| Compound | Symmetry | System | Functional | Remark | Result |
|---|---|---|---|---|---|
| low-density a-InGaZnO4 model with ρ = 5.24 g·cm⁻³ | - | Zn atom (bonded to 4 O; 2.77 Å from the defect) at an O vacancy (charge +2; the missing O was bonded to 1 In and 2 Ga; nearest metals Ga at 2.0 Å, In at 2.6 Å, Zn at 2.8 Å, Ga at 2.8 Å and Ga at 3.2 Å) | HSE06 on r2SCAN geometries | such values missed their lab check; a learned potential made the glass; includes a lasting rearrangement of the glass | quadrupole coupling C_Q of ⁶⁷Zn -37.5 MHz |
| amorphous In-Ga-Zn-O (In:Ga:Zn = 2:3:1) | - | Zn atom (bonded to 4 O and 1 H; to 4 O without the defect; 2.03 Å from the defect) at an O vacancy holding one H (charge +1; as H on metal; the missing O was bonded to 2 Ga and 1 Zn; nearest metals Ga at 1.7 Å, Ga at 1.7 Å, Zn at 2.6 Å, Ga at 3.5 Å and Zn at 3.5 Å) | LAK on r2SCAN geometries | such values missed their lab check; a learned potential made the glass; includes a lasting rearrangement of the glass | quadrupole coupling C_Q of ⁶⁷Zn -17.3 MHz |
| HCOOH(ads) → CHOH(ads) + O(ads) on acetylacetonate-covered Ru(0001) (2.5 ligands/nm²) | - | 1.59 nm² cell, acac: acetylacetonate | RPBE//rev-vdW-DF2 | - | reverse activation barrier from the separately adsorbed products 1.31 eV |
| V_Ge near the pseudomorphic Ge/Si(001) interface | - | 0.7 Å into the Ge from interface 1, at a site bonded to 2 Ge + 2 Si | hybrid DFT (HSE06) | one site in one model; this method missed its lab check | effective correlation energy U (charge -1) 0.20 eV |
| activated complex of the gas-phase reaction MoO2Br2 + Si(NH2)(OSiH3)3 ⟶ MoO(OSi(OSiH3)3)(NH2)Br2 | - | singlet path; second reactant: a molecular model of an amino group on oxide; surface modeled: silicon oxynitride | ωB97X-D3(BJ) | another of the model's groups binds in the highest saddle, which may lie too low | magnitude of the imaginary frequency 44 cm-1; Mo-O distance (additional bond between the two reactants) 2.52 Å; Mo-O Mayer bond order (additional bond between the two reactants) 0.18; total Hirshfeld charge on the first reactant's atoms 0.01 e |
| Zn2SnO4 (P4122) with W at 3.1×10²¹ cm⁻³ on 12.5% of Zn sites | - | periodic array of neutral dopants, site beside 6 O, at the undoped r2SCAN lattice, site symmetry 2 | DFT (r2SCAN) | not checked against measurements | change from spin-orbit coupling in the Fermi level's depth in the band (undoped host with as many electrons in rigid bands) -0.001 eV |
| adsorbed AlCl2 on Rh(111) with preadsorbed AlCl at 9.9 per nm² | - | in-plane cell area 1.01 nm² | r2SCAN+rVV10//rev-vdW-DF2 | the same calculation in rev-vdW-DF2 missed its lab check on clean surfaces; an adsorbed state may be short-lived; the slab's lower magnetic state isn't used; it binds differently on the clean surface | change in adsorption energy from the clean surface (positive if weaker) 1.68 eV |
| wurtzite GaN | P63mc | S on N's site next to a vacancy of N, charge +1, spin 1/2, about C1 symmetry, nucleus: Ga with 3 N at 1.95 to 1.96 Å and 1 Ga at 2.62 Å, 3.27 Å from the atom with the most spin | hybrid DFT (HSE06) | - | quadrupole coupling eQVzz/h of ⁶⁹Ga 31.2 MHz; field-gradient asymmetry η 0.07; net spin on the atom (in its Voronoi cell) 0.097 electrons; net s spin on the atom (in its PAW sphere) 0.021 electrons; net p spin on the atom (in its PAW sphere) 0.034 electrons; net d spin on the atom (in its PAW sphere) 0.012 electrons |
| ferroelectric orthorhombic HfO2 | - | O-site N paired with Hf-site Ta, charge +1, spin 1/2, on the O site with 3 Hf at a mean 2.10 Å, about C1 symmetry, nucleus: Ta with 1 N at 2.00 Å and 6 O at 2.02 to 2.15 Å, part of the defect, 2.0 Å from the atom with the most spin | DD-PBE0 on HSE06 geometries | transition-metal guests' couplings missed their lab check; the electron may be partly the host's own; the isotropic part lacks core polarization | axial ¹⁸¹Ta hyperfine coupling b (A∥ = a + 2b) 2.33 MHz |
| ordered Hf0.5Zr0.5O2 | Pc | Hf-site Ge, total magnetic moment 1 μB for q = +1 and 0 μB for q = 0 | r2SCAN + one-dimensional multiphonon theory with HSE06 coupling | the host also self-traps holes; from an extrapolated curve; such values missed their lab check badly, and real capture can be far faster | direct multiphonon capture cross-section at 300 K (hole capture at charge 0) 2.8e-18 cm² |
| GeSe glass | - | reaction Ge-Ge + HF → Ge-F + H-Ge of one molecule with one Ge-Ge bond, mean of representative bonds, n = 3 | r2SCAN on r2SCAN+rVV10 geometries | the same calculation in r2SCAN+rVV10 missed its lab check on reaction energies; a learned potential made the glass; many such bonds gave no path | reaction energy (from the free gas and the empty glass, negative if favourable) 0.39 eV |
| ZnO(10-10) (wurtzite, clean surface) | - | reacted SiH2I2 (split into H2ISi (on O and Zn) and I (on Zn)), 0.75 nm⁻² coverage | r2SCAN on r2SCAN+rVV10 geometries | other products may be lower | shift of the vacuum level by the adsorbate (relative to the adsorbate-free surface) -0.15 eV |